First-principles data

Q: What does r2SCAN meta-GGA give for a Ba-on-Rb substitution (Ba_Rb) (site 1 of 2) in Bi1 Br6 In1 Rb2 [No. 146] (site fraction 1/6)?
A: The lattice constant a is 8.133 Å, the lattice constant c is 21.30 Å, the mean distance from the doped site to its 6 nearest neighbours is 3.271 Å and the change in volume per atom is 1.157 %.

Task: estimate the r2SCAN meta-GGA result for F substituting for O (5-fold site) in MgCu2O3 [Pmmn] (16.7% F).
Answer: lattice constant a 4.024 Å, lattice constant b 9.746 Å, lattice constant c 3.193 Å, mean distance from the doped site to its 5 nearest neighbours 2.252 Å and change in volume per atom 3.991 %

Task: estimate the r2SCAN meta-GGA result for Ag1 Pt3 Sn4 Sr2 [No. 115].
Answer: lattice constant a 4.671 Å and lattice constant c 10.80 Å

Task: estimate the HSE06 hybrid DFT result for ScAgTe2 [P-3m1].
Answer: lattice constant a 4.203 Å and lattice constant c 6.934 Å

Task: estimate the DFT (PBEsol) result for a Cd-on-La substitution (Cd_La) in rhombohedral LAO (site fraction 1/8).
Answer: lattice constant a 5.346 Å, lattice constant c 13.02 Å, mean distance from the doped site to its 12 nearest neighbours 2.690 Å and change in volume per atom -0.469 %

Task: estimate the r2SCAN meta-GGA result for a Si-on-Sb substitution (Si_Sb) (next to 3 Al and 1 Ga) in Al3 Ga5 Sb8 [No. 35] (site fraction 1/16).
Answer: lattice constant a 8.626 Å, lattice constant b 8.637 Å, lattice constant c 12.28 Å, mean distance from the doped site to its 4 nearest neighbours 2.452 Å and change in volume per atom -1.645 %

Q: What does DFT (PBEsol) give for a film with its surfaces parallel to the (100) planes of Ba1 Co1 Si2 (film thickness ~10 Å, plane indexed on the ordered lattice)?
A: The lattice constant a is 6.367 Å, the lattice constant b is 6.393 Å, the mean distance to the nearest neighbour is 2.519 Å and the height between the outermost atoms is 8.541 Å.

Q: What does r2SCAN meta-GGA give for a Mg-on-Mo substitution (Mg_Mo) (12-fold site) in B2 Mo3 [No. 127] (site fraction 1/18)?
A: The lattice constant a is 6.007 Å, the lattice constant c is 3.153 Å, the mean distance from the doped site to its 12 nearest neighbours is 2.634 Å and the change in volume per atom is -0.218 %.

Q: What does r2SCAN meta-GGA give for B substituting for N (next to 6 Ta) in Ta2NbCN2 [P3m1] (1 in 8)?
A: The lattice constant a is 2.998 Å, the lattice constant c is 8.614 Å, the mean distance from the doped site to its 6 nearest neighbours is 2.259 Å and the change in volume per atom is 1.446 %.

Q: What does HSE06 hybrid DFT give for a La-on-Ba substitution (La_Ba) (site 3 of 3) in Ba3 O9 Y4 [No. 146] (x_La = 16.7%)?
A: The lattice constant a is 6.049 Å, the lattice constant c is 25.50 Å, the mean distance from the doped site to its 3 nearest neighbours is 2.377 Å and the change in volume per atom is -0.728 %.

Task: estimate the r2SCAN meta-GGA result for a S-on-Te substitution (S_Te) in Sb1 Sc5 Te4 [No. 87] (site fraction 1/12).
Answer: lattice constant a 9.242 Å, lattice constant c 5.861 Å, mean distance from the doped site to its 6 nearest neighbours 2.529 Å and change in volume per atom -1.943 %

Q: What does r²SCAN+D3(BJ) give for a S-on-Cl substitution (S_Cl) (site 1 of 3) in Br1 Cl5 Ru2 [No. 38] (site fraction 1/20)?
A: The lattice constant a is 5.655 Å, the lattice constant b is 10.56 Å, the lattice constant c is 6.205 Å, the mean distance from the doped site to its 2 nearest neighbours is 2.195 Å and the change in volume per atom is -0.131 %.

Task: estimate the r2SCAN meta-GGA result for a Mn-on-Pd substitution (Mn_Pd) in C11b Ti2Pd (site fraction 1/9).
Answer: lattice constant a 3.084 Å, lattice constant c 9.927 Å, mean distance from the doped site to its 8 nearest neighbours 2.657 Å and change in volume per atom -1.213 %

Task: estimate the r²SCAN+D3(BJ) result for a vanadium-on-Se substitution (site 1 of 2) in γ-indium monoselenide (site fraction 1/14).
Answer: lattice constant a 4.008 Å, lattice constant c 24.52 Å, mean distance from the doped site to its 3 nearest neighbours 2.831 Å and change in volume per atom -4.168 %

Q: What does r2SCAN meta-GGA give for Co2 Ni4 Pd3 [No. 12]?
A: The lattice constant a is 10.94 Å, the lattice constant b is 3.631 Å, the lattice constant c is 5.792 Å, the density is 10.17 g/cm³, the mean distance to the nearest neighbour is 2.487 Å and the β of the conventional cell is 107.5 °.

Task: estimate the r2SCAN meta-GGA result for Ag1 Al6 Cu2 Ni1 [No. 156].
Answer: lattice constant a 4.148 Å, lattice constant c 10.04 Å, density 5.053 g/cm³, mean distance to the nearest neighbour 2.456 Å and shortest distance between two atoms 2.397 Å

Q: What does r²SCAN+rVV10 give for a Cr-on-Ge substitution (Cr_Ge) in As2 Ge2 Te5 [No. 164] (site fraction 1/8)?
A: The lattice constant a is 4.102 Å, the lattice constant c is 16.75 Å, the mean distance from the doped site to its 6 nearest neighbours is 2.833 Å and the change in volume per atom is -1.064 %.

Task: estimate the r2SCAN meta-GGA result for a Nb-on-Ti substitution (Nb_Ti) (next to 10 Au) in Au5 Ti3 [No. 123] (x_Nb = 8.33%).
Answer: lattice constant a 3.438 Å, lattice constant c 11.53 Å, mean distance from the doped site to its 10 nearest neighbours 2.846 Å and change in volume per atom 0.401 %

Q: What does r2SCAN meta-GGA give for a Zr-on-Ti substitution (Zr_Ti) in Sn1 Ti2 Zn1 [No. 139] (site fraction 1/18)?
A: The lattice constant a is 4.068 Å, the lattice constant c is 8.315 Å, the mean distance from the doped site to its 12 nearest neighbours is 2.941 Å and the change in volume per atom is 1.105 %.

Q: What does r²SCAN+rVV10 give for an O-on-N substitution (O_N) (3-fold site) in h-ditungsten trinitride (site fraction 1/24)?
A: The lattice constant a is 2.885 Å, the lattice constant c is 15.41 Å, the mean distance from the doped site to its 3 nearest neighbours is 2.057 Å and the change in volume per atom is -0.082 %.

Q: What does r2SCAN meta-GGA give for Ba1 S3 Y2 [No. 164]?
A: The lattice constant a is 4.032 Å, the lattice constant c is 10.31 Å, the density is 4.704 g/cm³, the mean distance to the nearest neighbour is 2.841 Å and the shortest distance between two atoms is 2.781 Å.

Q: What does DFT (PBEsol) give for a Fe-on-Pt substitution (Fe_Pt) in Ca2 Pt3 Sn1 [No. 166] (site fraction 1/12)?
A: The lattice constant a is 5.586 Å, the lattice constant c is 12.97 Å, the mean distance from the doped site to its 12 nearest neighbours is 2.956 Å and the change in volume per atom is -0.579 %.

Task: estimate the r2SCAN meta-GGA result for Ag5 Au5 Ba2 [No. 47].
Answer: lattice constant a 4.575 Å, lattice constant b 5.760 Å and lattice constant c 10.22 Å

Q: What does r2SCAN meta-GGA give for Al4 Co2 Cu1 Ni1 [No. 25]?
A: The lattice constant a is 2.826 Å, the lattice constant b is 4.070 Å and the lattice constant c is 8.180 Å.

Q: What does DFT (PBEsol) give for In2SnBi2 [C2/m]?
A: The lattice constant a is 9.506 Å, the lattice constant b is 5.592 Å and the lattice constant c is 11.43 Å.

Task: estimate the r2SCAN meta-GGA result for a Pt-on-Ga substitution (Pt_Ga) in wurtzite gallium(III) arsenide [No. 186] (x_Pt = 2.78%).
Answer: lattice constant a 3.987 Å, lattice constant c 6.604 Å, mean distance from the doped site to its 4 nearest neighbours 2.421 Å and change in volume per atom -0.069 %

Q: What does DFT (PBEsol) give for a Ti-on-Gd substitution (Ti_Gd) in zircon-type gadolinium vanadate (site fraction 1/6)?
A: The lattice constant a is 7.120 Å, the lattice constant c is 6.211 Å, the mean distance from the doped site to its 8 nearest neighbours is 2.222 Å and the change in volume per atom is -3.122 %.

Q: What does DFT (PBEsol) give for a Fe-on-Mn substitution (Fe_Mn) in Al4 Mn1 Pd3 [No. 123] (site fraction 1/4)?
A: The lattice constant a is 2.966 Å, the lattice constant c is 12.31 Å, the mean distance from the doped site to its 8 nearest neighbours is 2.478 Å and the change in volume per atom is -0.359 %.

Q: What does r2SCAN meta-GGA give for a Si-on-P substitution (Si_P) in Al1 As1 Ga1 P1 [No. 156] (site fraction 1/9)?
A: The lattice constant a is 3.934 Å, the lattice constant c is 6.481 Å, the mean distance from the doped site to its 4 nearest neighbours is 2.399 Å and the change in volume per atom is 0.650 %.

Q: What does r2SCAN meta-GGA give for Pb substituting for Al in Ti2Al [I4/mmm] (1 in 9)?
A: The lattice constant a is 3.238 Å, the lattice constant c is 9.656 Å, the mean distance from the doped site to its 8 nearest neighbours is 2.849 Å and the change in volume per atom is 1.761 %.

Task: estimate the r²SCAN+D3(BJ) result for a two-dimensional crystal of Bi1 Cu1 Zn1 [No. 63] (1-layer-thick film) (remark: doubtful: differences from other cells or methods may come from unequal k-meshes, smearings or other settings).
Answer: lattice constant a 3.149 Å and lattice constant b 3.898 Å

Q: What does r2SCAN meta-GGA give for Ga substituting for Zn in Mg3Cd2ZnS6 [P3m1] (1 in 4)?
A: The lattice constant a is 4.048 Å, the lattice constant c is 19.65 Å, the mean distance from the doped site to its 4 nearest neighbours is 2.476 Å and the change in volume per atom is 0.803 %.